{"compound": "hcp Ru (11-21)[1-100] symmetric tilt grain boundary containing Ni", "system": "site of lowest segregation energy, one solute atom per 0.84 nm²", "method": "r²SCAN", "d_min(Ni-Ru) at the Ni solute [Å]": 2.50, "Ni solute charge from Bader analysis [e]": 0.02, "μ_Hirshfeld(Ni solute) [μB]": 0.00, "Ni solute Voronoi volume [Å³]": 13.4}